Computed values

Within a dielectric-dependent hybrid with spin–orbit coupling, the junction between β-Ga$_{2}$O$_{3}$ and β-Al$_{1.25}$In$_{0.25}$Ga$_{0.5}$O$_{3}$ on a (001) β-Al$_{0.5}$Ga$_{1.5}$O$_{3}$ substrate (remark: this method failed a lab check: barrier for holes) is found to have a band offset VBM(β-Ga$_{2}$O$_{3}$) − VBM(β-Al$_{1.25}$In$_{0.25}$Ga$_{0.5}$O$_{3}$) of 0.197 eV.
Within a dielectric-dependent hybrid with spin–orbit coupling, the junction between K$_{0.5}$Na$_{0.5}$TaO$_{3}$ and Ba$_{0.5}$Ca$_{0.5}$TiO$_{3}$ on a (001) Ba$_{0.5}$Ca$_{0.5}$TiO$_{3}$ substrate is found to have a band offset VBM(K$_{0.5}$Na$_{0.5}$TaO$_{3}$) − VBM(Ba$_{0.5}$Ca$_{0.5}$TiO$_{3}$) of -0.422 eV, a computed E$_{g}$(K$_{0.5}$Na$_{0.5}$TaO$_{3}$) of 4.01 eV and a computed E$_{g}$(Ba$_{0.5}$Ca$_{0.5}$TiO$_{3}$) of 3.39 eV.
Within a dielectric-dependent hybrid with spin–orbit coupling, the junction between β-Al$_{0.25}$In$_{0.25}$Ga$_{1.5}$O$_{3}$ and β-Al$_{0.25}$In$_{0.5}$Ga$_{1.25}$O$_{3}$ on a (010) β-Al$_{0.25}$In$_{0.5}$Ga$_{1.25}$O$_{3}$ substrate (remark: this method failed a lab check: barrier for holes) is found to have a band offset VBM(β-Al$_{0.25}$In$_{0.25}$Ga$_{1.5}$O$_{3}$) − VBM(β-Al$_{0.25}$In$_{0.5}$Ga$_{1.25}$O$_{3}$) of -0.0766 eV.
the junction between GaN and In$_{0.1875}$Al$_{0.125}$Ga$_{0.6875}$N on a (10$\bar{1}$0) GaN substrate was studied in HSE06 with spin–orbit coupling (remark: this method failed a lab check: barrier for holes), where its band offset VBM(GaN) − VBM(In$_{0.1875}$Al$_{0.125}$Ga$_{0.6875}$N) equals -0.111 eV.
In0.125Ga0.875Sb/Al0.25Ga0.75As0.3125Sb0.6875 on GaAs0.1875Sb0.8125(110) was studied in HSE06 with spin–orbit coupling, where its band offset VBM(In$_{0.125}$Ga$_{0.875}$Sb) − VBM(Al$_{0.25}$Ga$_{0.75}$As$_{0.3125}$Sb$_{0.6875}$) equals 0.374 eV and its computed E$_{g}$(In$_{0.125}$Ga$_{0.875}$Sb) equals 0.528 eV.
Within a dielectric-dependent hybrid with spin–orbit coupling, the junction between β-Ga$_{2}$O$_{3}$ and β-Al$_{1.25}$Ga$_{0.75}$O$_{3}$ on a ($\bar{2}$01) β-Al$_{0.5}$Ga$_{1.5}$O$_{3}$ substrate (remark: this method failed a lab check: barrier for holes) is found to have a band offset VBM(β-Ga$_{2}$O$_{3}$) − VBM(β-Al$_{1.25}$Ga$_{0.75}$O$_{3}$) of 0.303 eV.
β-AlIn0.25Ga0.75O3/β-Al1.5In0.5O3 on β-Ga2O3(010) was studied in a dielectric-dependent hybrid with spin–orbit coupling (remark: this method failed a lab check: barrier for holes), where its band offset VBM(β-AlIn$_{0.25}$Ga$_{0.75}$O$_{3}$) − VBM(β-Al$_{1.5}$In$_{0.5}$O$_{3}$) equals 0.159 eV.
Within HSE06 with spin–orbit coupling, the junction between Al$_{0.1875}$Ga$_{0.8125}$As$_{0.6875}$Sb$_{0.3125}$ and Al$_{0.125}$Ga$_{0.875}$As$_{0.5}$Sb$_{0.5}$ on a (001) InP substrate is found to have a band offset VBM(Al$_{0.1875}$Ga$_{0.8125}$As$_{0.6875}$Sb$_{0.3125}$) − VBM(Al$_{0.125}$Ga$_{0.875}$As$_{0.5}$Sb$_{0.5}$) of -0.0810 eV and a computed E$_{g}$(Al$_{0.1875}$Ga$_{0.8125}$As$_{0.6875}$Sb$_{0.3125}$) of 0.905 eV.
Within a dielectric-dependent hybrid with spin–orbit coupling, the junction between β-Al$_{0.25}$In$_{0.25}$Ga$_{1.5}$O$_{3}$ and β-Al$_{0.25}$Ga$_{1.75}$O$_{3}$ on a ($\bar{2}$01) β-Al$_{0.25}$In$_{0.25}$Ga$_{1.5}$O$_{3}$ substrate (remark: this method failed a lab check: barrier for holes) is found to have a band offset VBM(β-Al$_{0.25}$In$_{0.25}$Ga$_{1.5}$O$_{3}$) − VBM(β-Al$_{0.25}$Ga$_{1.75}$O$_{3}$) of 0.0966 eV.
Within a dielectric-dependent hybrid with spin–orbit coupling, the junction between β-Al$_{0.75}$Ga$_{1.25}$O$_{3}$ and β-Al$_{0.75}$In$_{0.25}$GaO$_{3}$ on a (001) β-Al$_{0.75}$Ga$_{1.25}$O$_{3}$ substrate (remark: this method failed a lab check: barrier for holes) is found to have a band offset VBM(β-Al$_{0.75}$Ga$_{1.25}$O$_{3}$) − VBM(β-Al$_{0.75}$In$_{0.25}$GaO$_{3}$) of -0.0454 eV.
the junction between β-Al$_{1.25}$In$_{0.5}$Ga$_{0.25}$O$_{3}$ and β-In$_{0.25}$Ga$_{1.75}$O$_{3}$ on a ($\bar{2}$01) β-Ga$_{2}$O$_{3}$ substrate was studied in a dielectric-dependent hybrid with spin–orbit coupling (remark: this method failed a lab check: barrier for holes), where its band offset VBM(β-Al$_{1.25}$In$_{0.5}$Ga$_{0.25}$O$_{3}$) − VBM(β-In$_{0.25}$Ga$_{1.75}$O$_{3}$) equals -0.0475 eV.
Within HSE06 with spin–orbit coupling, Zn0.375Cd0.625S0.0625Se0.9375/In0.1875Al0.8125As0.5Sb0.5 on ZnS0.25Te0.75(110) is found to have a band offset VBM(Zn$_{0.375}$Cd$_{0.625}$S$_{0.0625}$Se$_{0.9375}$) − VBM(In$_{0.1875}$Al$_{0.8125}$As$_{0.5}$Sb$_{0.5}$) of -1.07 eV, a computed E$_{g}$(Zn$_{0.375}$Cd$_{0.625}$S$_{0.0625}$Se$_{0.9375}$) of 1.66 eV and a computed E$_{g}$(In$_{0.1875}$Al$_{0.8125}$As$_{0.5}$Sb$_{0.5}$) of 1.40 eV.
Within a dielectric-dependent hybrid with spin–orbit coupling, the junction between β-Al$_{0.75}$Ga$_{1.25}$O$_{3}$ and β-Al$_{1.25}$Ga$_{0.75}$O$_{3}$ on a ($\bar{2}$01) β-Al$_{0.75}$Ga$_{1.25}$O$_{3}$ substrate (remark: this method failed a lab check: barrier for holes) is found to have a band offset VBM(β-Al$_{0.75}$Ga$_{1.25}$O$_{3}$) − VBM(β-Al$_{1.25}$Ga$_{0.75}$O$_{3}$) of 0.155 eV.
Within HSE06 with spin–orbit coupling, the junction between Mg$_{0.3125}$Zn$_{0.6875}$O and ZnO on a (10$\bar{1}$0) ZnO substrate (remark: this method failed a lab check: barrier for holes) is found to have a band offset VBM(Mg$_{0.3125}$Zn$_{0.6875}$O) − VBM(ZnO) of -0.252 eV.
Within HSE06 with spin–orbit coupling, the junction between GaSb and Hg$_{0.4375}$Zn$_{0.25}$Mg$_{0.3125}$Se on a (110) GaSb substrate is found to have a band offset VBM(GaSb) − VBM(Hg$_{0.4375}$Zn$_{0.25}$Mg$_{0.3125}$Se) of 1.30 eV, a computed E$_{g}$(GaSb) of 0.593 eV and a computed E$_{g}$(Hg$_{0.4375}$Zn$_{0.25}$Mg$_{0.3125}$Se) of 1.08 eV.
the junction between SrSnO$_{3}$ and PbZr$_{0.75}$Sn$_{0.25}$O$_{3}$ on a (001) PrScO$_{3}$ substrate was studied in a dielectric-dependent hybrid with spin–orbit coupling, where its band offset VBM(SrSnO$_{3}$) − VBM(PbZr$_{0.75}$Sn$_{0.25}$O$_{3}$) equals -1.32 eV, its computed E$_{g}$(SrSnO$_{3}$) equals 4.33 eV and its computed E$_{g}$(PbZr$_{0.75}$Sn$_{0.25}$O$_{3}$) equals 3.03 eV.